Computed values

At the DFT-LDA level, SnSSe over PtSe2 (Se, Sn and S planes from the bottom up) under AbC AbC-to-AbC BcA sliding (stacking sequence read from the bottom up, capital letters denote anions, lattice-matched by strain) (remark: not checked against measurements) shows a lattice constant a of 3.687 Å, a change in the potential step ΔV = V(vacuum above) − V(vacuum below) of -132.1 mV, a switchable vertical polarization in 2D (half the absolute difference in areal dipole density between the two states) of 0.585 pC/m, an interlayer sliding barrier out of the AbC BcA stacking of 33.17 meV per unit cell, a sliding barrier per area (out of AbC BcA stacking) of 2.818 meV/Å² and a ΔE_slide out of AbC AbC stacking of 28.29 meV per unit cell.
At the rev-vdW-DF2 level, SiHCl2 adsorbed on Ru/Si-terminated CsCl-type RuSi(110) precovered with 16.5 Ru per nm² (0.97 nm² of surface per periodic cell) (remark: the surface itself rearranges; the program warned about an electronic state; an adsorbed state may be short-lived) shows a closest Cl(ads)–Ru(surf) contact of 2.42 Å, a closest Si(ads)–Ru(surf) contact of 2.25 Å, a maximum Cl-Si bond length within the adsorbate of 2.30 Å and an intramolecular Si–H bond length of the adsorbed species of 1.49 Å.
According to RPBE//rev-vdW-DF2, the dissociation of adsorbed SiI3N(C(CH3)(NCH(CH3)2))(CH(CH3)2) into adsorbed iPr-amd and adsorbed SiI3 on Co/Si-terminated CoSi2(110) (iPr-amd: N,N'-diisopropylacetamidinate) (remark: a lower, chelated state may have been missed; the reactant is unbound in this method, so this means little) has an ETS − EIS, with the adsorbed reactant as initial state of 1.44 eV.
According to r2SCAN meta-GGA, an oxygen–oxygen defect pair (O(As)–O(As)) in cubic AlAs (charge +2, atom: O with 3 Al at 1.89 to 1.93 Å, part of the defect) has a ground-state Bader charge of O of -1.72 e.
According to r²SCAN+rVV10, a shorted capacitor of polar (Pca21) ZrO2 (111) between Ru(0001) electrodes (6 cation planes thick, hcp Ru strained to fit the film, abrupt single-domain model, polarization counted from cubic fluorite, with 1/2 F added for each outermost cation at its top interface, polarized away from the top interface, at the interface that the polarization points toward) (remark: not checked against measurements) has a density of atomic contacts across the interface between film-side O and electrode-side Ru of 6.6 per nm², a closest O(film)···Ru(electrode) contact of 2.03 Å, an average O–Ru contact length (O in the film, Ru in the electrode) of 2.08 Å, a density of atomic contacts across the interface between film-side Zr and electrode-side Ru of 30.6 per nm², a closest Zr(film)···Ru(electrode) contact of 2.96 Å and an average Zr–Ru contact length (Zr in the film, Ru in the electrode) of 3.36 Å.
At the PBEsol on r²SCAN geometries level, germanium diffusion by exchange with a vacancy in tetragonal IrO2 [P42/mnm] (substitutional on the Ir site, paired with V_Ir) (remark: the same calculation in r2SCAN missed its lab check) shows an Ea for diffusion at constant cv of 4.70 eV.
At the TASK on r²SCAN+rVV10 geometries level, a shorted capacitor of tetragonal (P42/nmc) HfO2 (100) between O-ended RuO2(100) electrodes (8 cation planes thick, clamped to the polar phase's lattice, pseudocubic indices, fourfold axis in the plane along the polar phase's long axis, rutile RuO2 strained to fit the film, abrupt single-domain model) (remark: not checked against measurements; the film's middle turned polar; an electrode reconstructed) shows an out-of-plane electric field strength in the film of 0.4 MV/cm.
At the HSE06 hybrid DFT level, a calcium–calcium defect pair (Ca(La)–Ca(La)) in rhombohedral LaAlO3 (minimum-energy configuration at every charge state) (remark: rough, as the host's stress is far from linear; the supercell may bias an open shell's anisotropy; not checked against measurements) shows a formation energy shift per percent of tensile biaxial (001) strain, q = +1, at EF = EV of 28 meV/%, a dE_f/dε for uniaxial stress ∥ [100] (ε > 0 in tension, q = +1, EF = E_VBM, min. over orientations) of -45 meV/% and a maximum strain derivative of the defect formation energy over orientations, uniaxial tension along [100], charge state +1, Fermi level at the VBM of 56 meV/%.
At the r2SCAN meta-GGA level, a Ga vacancy near the interface of pseudomorphic Al0.5Ga0.5N on GaN(0001) (6.2 Å into the GaN from interface 1, the Ga face, (0001), of GaN against Al0.5Ga0.5N, at a site bonded to 4 N, Fermi level at the VBM of GaN, against α-Ga) (remark: one site in one model; a broken-symmetry spin state; not checked against measurements) shows a formation energy (q = +1) of 7.40 eV.
At the r²SCAN with half a core hole level, an O atom (of a hydroxyl; neighbours Zn at 1.99 Å (which has 4 O), Zn at 2.13 Å (4 O), Zn at 2.16 Å (5 O); H at 0.987 Å; 0.99 Å from the defect) at interstitial H (charge +1; as a hydroxyl; nearest metals Zn at 2.3 Å, Zn at 2.5 Å, Zn at 2.5 Å, Zn at 2.6 Å and Ga at 2.8 Å) in amorphous phase of In-Ga-Zn-O with 2:1:3 cation stoichiometry (remark: such values missed their lab check; a learned potential made the glass) shows an O K-edge XAS onset shift vs. the same atom in the defect-free structure of 2.00 eV and a ΔE_centroid (O K-edge XAS, relative to the same atom without the defect) of 1.33 eV.
According to PBEsol ΔSCF on r²SCAN+rVV10 geometries, a surface O atom (bonded to Ti, and to Ti of the adsorbate; 0.3 Å above the adsorbate-free surface's top heavy atom) beside the adsorbed product of the step O-Ti(OtBu)3* + H2O → O-Ti(OH)(OtBu)2* + tBuOH (earlier: Ti(OtBu)4 binds at O-H and loses OtBu as tBuOH) on hydroxylated (001) surface of anatase TiO2 with 4.7 terminal OH groups per nm² (surface coverage 0.78 nm⁻²) (remark: its lab check passed, but had no case like this; the real surface's full reconstruction is left out; the product may have lower forms) has an EB(O 1s) (adsorbate-free surface E_vac = 0, calibrated to one experimental line) of 535.44 eV and a XPS chemical shift of O 1s from the substrate component of -0.24 eV.
According to HSE06 hybrid DFT, a V_N–2H complex near the Al2O3/GaN(0001) interface (4.1 Å into the GaN from its (0001) gallium-face interface with Al2O3 (interface 1)) (remark: one site in one model; this method missed its lab check) has an isotropic 69Ga hyperfine parameter at the most spin-polarized atom in charge state +2 of 1896.5 MHz.